Simulation summary

Formula & Symmetry & Case & Method & Remark & Result \\
\hline
orthorhombic molybdenum trioxide & - & interstitial K (K$_{\mathrm{i}}$) & r2SCAN+rVV10 & - & Bader charge of the K atom (defect charge +1) 0.83 e \\
pair of neutral Ti and Ir atoms in vacuum & - & lowest state found, referenced to the free atoms & scalar-relativistic CCSD(T) & not checked against measurements; lacks spin-orbit coupling, which matters here & interaction energy (1.6 Å apart) -0.722 eV; interaction energy (1.8 Å apart) -4.238 eV \\
the reactant complex of the gas-phase ligand exchange Ru(Me-amd)2(CO)2 + SiH2Cl2 → Ru(Me-amd)Cl(CO)2 + SiH2ClN(C(CH3)(NCH3))(CH3) & - & singlet; Me-amd: N,N'-dimethylacetamidinate & ωB97X-D3(BJ) & - & entropy at 298 K and 1 bar relative to the separated reactants -218.0 J/(mol K); Ru-Si distance (additional bond between the two reactants) 2.69 Å; Ru-Si Mayer bond order (additional bond between the two reactants) 0.38; Ru-H distance (additional bond between the two reactants) 1.66 Å; Ru-H Mayer bond order (additional bond between the two reactants) 0.47; total Hirshfeld charge on the first reactant's atoms 0.32 e \\
gaseous Ti(C5Me5)I3 & - & - & PBE0-D3(BJ) & - & shortest Ti-C distance (centre to ligand) 2.338 Å; longest Ti-C distance (centre to ligand) 2.356 Å; Ti-I distance (centre to ligand) 2.602 Å; intrinsic atomic orbital charge on the central Ti 0.96 e; Bader charge on the central Ti 1.73 e \\
gas-phase ion-pair formation e⁻ + Mo(NtBu)2(NH2) → Mo(NtBu)2⁺ + NH2⁻ + e⁻ & - & - & r2SCAN-D4//ωB97X-D3(BJ) & not checked against measurements & thermochemical threshold energy at 0 K 9.54 eV \\
α-alumina & - & N–vacancy complex (N$_{\mathrm{O}}$–V$_{\mathrm{Al}}$), charge -3, spin 1/2, about C1 symmetry, nucleus: Al with 1 N at 1.83 Å and 5 O at 1.86 to 1.99 Å, 1.83 Å from the atom with the most spin & r2SCAN on HSE06 geometries & the isotropic part lacks core polarization & isotropic ²⁷Al hyperfine coupling a -35.8 MHz; axial ²⁷Al hyperfine coupling b (A∥ = a + 2b) 1.53 MHz \\
aqueous scission of the silicon–oxygen bond in Si(OSiH$_3$)(OH)$_2$-OSiH$_3$ (a molecular model for SiO$_2$) by H$_3$PO$_4$ in the presence of H$_3$O⁺ & - & associative route in 1 M pre-associated etchant with 3 extra explicit solvent waters & PBE0-D3(BJ)/SMD//B3LYP-D4 & this method missed its lab check & Gibbs energy barrier at 25 °C (largest rise from the reactants or any minimum reached first) 63.5 kJ/mol; log10 of the Eyring rate per bond in s⁻¹ (25 °C, 1 mol/L of preassociated etchant) 1.7 \\
methylated a-SiO$_2$ representing SiOCH, with surface densities of 2.8 nm⁻² for Si-CH$_3$ and 1.4 nm⁻² for OH & - & reaction AlH3(NMe3) → AlH3* + NMe3 (AlH3(NMe3) = trihydrido(trimethylamine)aluminium), A = 1.45 nm² per cell & HSE06-D3(BJ)//r2SCAN+rVV10 & r2SCAN+rVV10 missed its lab check on barriers; one patch of a glass that a learned potential made; the saddle may be that of another motion; the slab may have a lower form & activation barrier (from the adsorbed state) 0.89 eV; transition-state energy (relative to the separated reactants) 0.02 eV \\
BPSG with an atomic ratio B:P:Si = 3:2:14 (modeled as Si$_{28}$B$_6$P$_4$O$_{75}$) & - & reaction P-O + HF → P-F + H-O of one molecule with one P-O bond, at the transition state for a representative 1.57 Å P–O bond, attacked P coordinated by 4 O, leaving O by 1 P and 1 Si at 134° to the bond & r2SCAN+rVV10 & the glass is a bond-switching model; other bonds change too; the highest of 2 saddles; the H passes by way of another atom; a higher saddle may lie on the way & Bader charge of the attacked P 3.78 e; Bader charge of the leaving O -1.52 e; Bader charge of the molecule's F -0.81 e; Bader charge of the transferred H 0.68 e \\
gas-phase reaction InMe2(iBu) → InHMe2 + Me2C=CH2 & - & - & transition-state theory on ωB97M-V//PBE0-D3(BJ) & not checked against measurements & log10 of the high-pressure rate constant in s⁻¹ (200 °C) -2.7; log10 of the high-pressure rate constant in s⁻¹ (300 °C) 0.0; log10 of the high-pressure rate constant in s⁻¹ (400 °C) 1.9 \\
gas-phase DEA reaction IrH(PF$_3$)$_3$ + e⁻ → Ir(PF$_3$)$_3$ + H⁻ & - & - & ωB97M-V//ωB97X-D3(BJ) & not checked against measurements & thermochemical threshold energy at 0 K 2.77 eV \\
c-indium oxide & - & Sn–vacancy complex (Sn$_{\mathrm{In}}$–V$_{\mathrm{In}}$), charge -1, spin 1/2, on the In site with 6 O at a mean 2.18 Å and the In site with 6 O at a mean 2.19 Å, about C1 symmetry, nucleus: O with 4 In at 2.17 to 2.26 Å, 2.73 Å from the atom with the most spin & r2SCAN on HSE06 geometries & this charge is never the stable one; in a test radical the isotropic part was over 25% off the all-electron value & isotropic ¹⁷O hyperfine coupling a -5.11 MHz; axial ¹⁷O hyperfine coupling b (A∥ = a + 2b) -9.75 MHz \\
amorphous WO$_3$ with an OH density of 4.1 nm⁻², as a model of native W oxide & - & reaction C2H5O* + H* → EtOH at a full inhibitor layer of ethanol (bound by EtOH + OH* → C2H5O* + H2O; 3.4 per nm²), A = 1.46 nm² per cell & transition-state theory on optB88-vdW//r2SCAN+rVV10 & r2SCAN+rVV10 missed its lab check on layers' densities and losses; may be too low, as electrons probably enter the slab's coarsely sampled conduction band; one patch of a glass that a learned potential made; the loss may only thin the layer & log10 of the net rate per site in s⁻¹, ignoring competing reactions (150 °C) -6.1; log10 of the net rate per site in s⁻¹, ignoring competing reactions (250 °C) -1.4; log10 of the net rate per site in s⁻¹, ignoring competing reactions (350 °C) 1.7; log10 of the net rate per site in s⁻¹, ignoring competing reactions (450 °C) 4.0 \\
the reaction chain-C6* → 2 CCC* on Al/Ni-terminated NiAl(110) & - & chain-C6: a chain of bare carbon atoms & rev-vdW-DF2 & - & C-C distance in the transition state (breaking bond) 2.31 Å; magnitude of the transition state's imaginary frequency (rigid slab) 353 cm-1; net Bader charge on the adsorbate in the transition state -3.84 e; zero-point correction to the forward barrier -0.05 eV \\
amorphous In-Ga-Zn-O (In:Ga:Zn = 3:2:1) & - & In atom (bonded to 6 O; 2.69 Å from the defect) at interstitial H (charge -1; as a hydroxyl; nearest metals Zn at 2.3 Å, Ga at 2.5 Å, In at 2.7 Å, In at 2.7 Å and In at 2.7 Å) & r²SCAN & not checked against measurements; a learned potential made the glass; it may ionize in a larger cell; metals trap two of the electrons, and in HSE06 such forms are almost never as stable as charge +1; includes a lasting rearrangement of the glass; without the cell's charged background, about 0.2 eV higher per unit of positive charge; with the core hole its sign may differ & initial-state In 1s binding-energy shift (relative to its element's mean in the defect-free film) 0.22 eV; initial-state In 1s binding-energy shift (relative to the same atom without the defect) 0.01 eV \\
gaseous MeNO2 & - & name: nitromethane & ωB97X-D3(BJ) & - & C-H bond length 1.086 Å; C-N distance 1.493 Å; N-O bond length 1.212 Å \\
reactant complex (RC) of the protolysis MoF$_5$(g) + HI(g) → MoF$_4$I(g) + HF(g) & - & spin-1/2 state & ωB97X-D3(BJ) & - & Mo-F distance (bond that the reaction breaks) 1.82 Å; Mo-F Mayer bond order (bond that the reaction breaks) 0.93; H-I distance (bond that the reaction breaks) 1.61 Å; H-I Mayer bond order (bond that the reaction breaks) 0.97; Mo-I distance (bond that the reaction forms) 2.97 Å; Mo-I Mayer bond order (bond that the reaction forms) 0.47 \\
ZrO$_2$ in the tetragonal P42/nmc structure with Ca replacing 3.12% of the cations, charge-balanced by vacancies on 1.56% of the O sites & - & -1% biaxial strain relative to the polar phase's (111) plane, lowest-energy orientation for this phase, one Zr$_{31}$CaO$_{63}$ SQS cell & DFT-LDA & not checked against measurements & shortest edge of the pseudocubic cell 5.032 Å; middle edge of the pseudocubic cell 5.032 Å; longest edge of the pseudocubic cell 5.109 Å \\
H/Si(110) surface, H-covered everywhere but the reaction site & - & reaction Si2H5* → SiH* + SiH4(g) (elimination from an adsorbed fragment; the group's SiH3 leaves with one of its own H atoms) at two bonded surface atoms (Si-Si2H5 and Si-H), A = 1.25 nm² per surface cell & RPBE//r2SCAN+rVV10 & not checked against measurements & reaction energy (to the separated products) 1.69 eV \\
adsorbate-free Rh(111) & - & surface Rh atom (bonded to 9 Rh, and to Al of the adsorbate; level with the adsorbate-free surface's top heavy atom) beside intact adsorbed AlHMe2, areal coverage of 1.01 per square nanometer & r2SCAN ΔSCF on r2SCAN+rVV10 geometries & its lab check passed, but had no case like this; at best metastable, as a reacted form is lower & core-level Rh 3d5/2 binding energy (from the Fermi level, calibrated to one measured line) 306.82 eV; core-level Rh 3d5/2 binding-energy shift (relative to the substrate's own line) -0.40 eV; initial-state part of the Rh 3d5/2 shift (relative to the substrate's own line) -0.54 eV; final-state (screening) part of the Rh 3d5/2 shift (relative to the substrate's own line) 0.14 eV \\
TiN(001)–amorphous HfO$_2$–TiN(001) junction with O added at an areal density of 5.2 nm⁻² & - & Hf atom (bonded to 6 O at 1.96 to 2.20 Å and 1 N at 2.57 Å; 2.1 Å from the defect's centre; 2.5 Å into the amorphous HfO2 from the electrode's outer plane) at an O vacancy (2.1 Å into the amorphous HfO2 from the electrode's outer plane) in a stack & r2SCAN ΔSCF & atoms' shifts narrowly missed their lab check; one small model of the interface; the stack has a lower, rebuilt form; includes a wider rearrangement of the stack; atoms move off their sites; the shift's zero is unsure by a few tenths of an eV; the frozen core made Hf's shifts 21% too large in test molecules & core-level Hf 4f binding-energy shift (relative to the mean line 3 to 5.5 Å from the metal in the amorphous HfO2 without the defect) -0.12 eV \\
GaSb (gallium antimonide) & F$\bar{4}$3m, #216 & C on Sb's site at the coherent twin boundary on (111), rotation-type twin, total supercell charge -1 & r²SCAN & - & Bader charge of C (on the site nearest the fault plane) -1.38 e; distance from C to its nearest atom (on the site nearest the fault plane) 2.07 Å; Bader charge of C (far from the fault) -1.38 e; distance from C to its nearest atom (far from the fault) 2.071 Å \\
EtOH adsorbed on bare θ-TaN(0001), ending in Ta & - & associative (non-dissociative) adsorption at 1.12 nm⁻² & r2SCAN+rVV10 & this method missed its lab check; the surface is metastable, as it has a lower form; at best metastable, as a reacted form is lower in r2SCAN+rVV10 & adsorption energy (negative if bound) -1.20 eV \\
gaseous CoI2 & - & name: cobalt diiodide & ωB97M-V//ωB97X-D3(BJ) & - & change in the anion's energy on relaxing from the neutral's geometry -0.06 eV \\